First-principles data

## HgSe$_{2}$TeZn$_{2}$(11$\bar{2}$0) surface (space group P3m1, trigonal), thickness t = 4.2 Å
BLYP+D3 results
ionization energy: 5.3 eV

## GeScTb, (001)-oriented slab, ~8 Å thick, outermost Tb replaced by Y
HSE12 results
work function: 2.5 eV

## Nb$_{8}$Pt (space group I4/mmm, tetragonal)
SevenNet-l3i5 (machine-learned potential) results
bulk modulus: 187 GPa

## RuCo4Ga3 (space group P4/mmm)
r²SCAN results
density of states within about 0.4 eV of the Fermi level: 0.653 states/eV per atom
spin polarisation near the Fermi level: -5.43 %
largest spin moment on one atom: 1.254 μB